Calculated properties

When the Cd₄SnSe₅ (100) surface in I4/mmm (6.0 Å thick film) is calculated with HSE06, the work function φ is 4.50 eV.